r2SCAN+rVV10//rev-vdW-DF2 run on CH₃NCH₂ adsorbed on the Si-terminated Mo₃Si(110) surface precovered with 11.8 Si atoms/nm², A = 1.35 nm² (remark: the same calculation in rev-vdW-DF2 missed its lab check on clean surfaces) finished: chemisorption or physisorption energy (negative if bound) = -2.21 eV, change in adsorption energy relative to the clean surface (positive = weaker binding) = -0.47 eV
transition-state theory with Eckart tunneling on PW6B95-D3(BJ)//ωB97X-D3(BJ) run on gas-phase abstraction Ru(cymene)(chd) + OH → Ru(cyclo[CH2CHCHCHCHCH])(cymene) + H2O, chd: 1,3-cyclohexadiene, cymene: p-cymene (remark: not checked against measurements; overstated, as the saddle lies below the reactants) finished: log10(k∞/cm³ molecule⁻¹ s⁻¹) at 100 °C = -10.7, log10(k∞/cm³ molecule⁻¹ s⁻¹) at 200 °C = -11.2, log10(k∞/cm³ molecule⁻¹ s⁻¹) at 300 °C = -11.5, log10(k∞/cm³ molecule⁻¹ s⁻¹) at 400 °C = -11.7